DFT results

Calculations on the reaction W(CH₃)₆* → W(CH₃)₅* + CH₃* on Si-terminated tetragonal WSi₂(112) precovered with 7.2 H per nm² (slab area 1.24 × 10⁻¹⁴ cm² per cell) with rev-vdW-DF2 (remark: this method missed its lab check on clean surfaces' barriers; any barrier to entering the layer is left out) yield an ETS − E(gas-phase reactant) of 0.12 eV. Calculations on the loss of one O atom from adsorbed HCOOH to the Ru(101̄5) surface, leaving CHOH* and O*, at a CO precoverage of 8.9 per nm² (slab area 1.35 × 10⁻¹⁴ cm² per cell) with rev-vdW-DF2 (remark: this method missed its lab check on clean surfaces' barriers; the barrier may be too high, as the path starts above the reactants' lowest state; the layer rearranges into a higher form than its reference, and a lower one may exist; the search may have missed a lower arrangement of the layer) yield an ETS − E(gas-phase reactant) of 0.37 eV and a transition-state destabilization relative to the clean surface, both energies referenced to the gas (positive = less stable) of 0.92 eV. Calculations on the reaction Ti(N(CH3)2)2Cl2* → Ti(N(CH3)2)Cl2* + N(CH3)2* on Si-terminated C54-TiSi2(111) precovered with 17.6 Ti per nm² (1.36 nm² cell) with r2SCAN+rVV10//rev-vdW-DF2 (remark: the same calculation in rev-vdW-DF2 missed its lab check on clean surfaces' barriers; the program warned about an electronic state) yield an ETS − E(gas-phase reactant) of -4.54 eV and a transition-state destabilization relative to the clean surface, both energies referenced to the gas (positive = less stable) of -3.02 eV. With r2SCAN+rVV10//rev-vdW-DF2, we obtain for HCOOH* dissociation to CHOH* and O* on the Mo(110) surface with 2.3 preadsorbed EtCp ligands per nm² (slab area 1.75 × 10⁻¹⁴ cm² per cell) (remark: the same calculation in rev-vdW-DF2 missed its lab check on clean surfaces' barriers; any barrier to entering the layer is left out) an ETS − E(gas-phase reactant) of -1.00 eV. With rev-vdW-DF2, we obtain for Al(CH₃)₂F(ads) → Al(CH₃)₂(ads) + F(ads) on the Rh(100) surface (remark: this method missed its lab check; only an estimate, as no saddle converged; a reactant or product has no intact minimum) an ETS − E(gas-phase reactant) of -0.29 eV. With r2SCAN+rVV10//rev-vdW-DF2, we obtain for the reaction Ir(EtCp)(chd)* → Ir(cyclo[CH2CHCHCHCHCH])(EtCp)* + H* on Ir(100) (chd: 1,3-cyclohexadiene) (remark: the same calculation in rev-vdW-DF2 missed its lab check) an ETS − E(gas-phase reactant) of -1.29 eV. Calculations on SiH₃N(C(CH₃)(NCH(CH₃)₂))(CH(CH₃)₂)* → SiH₂N(C(CH₃)(NCH(CH₃)₂))(CH(CH₃)₂)* + H* on Cu(111) with rev-vdW-DF2 (remark: this method missed its lab check) yield an ETS − E(gas-phase reactant) of -0.86 eV. With rev-vdW-DF2, we obtain for the reaction SiH3CH3* → CH3* + SiH3* on Ni-terminated δ-Ni2Si(100) (axes b < a < c) precovered with 2.9 CH2CHCH2 per nm² (slab area 1.05 × 10⁻¹⁴ cm² per cell) (remark: this method missed its lab check on clean surfaces' barriers; the barrier may be too high, as the path starts above the reactants' lowest state; the layer rearranges into a higher form than its reference, and a lower one may exist; an earlier saddle may be higher) an ETS − E(gas-phase reactant) of -0.02 eV.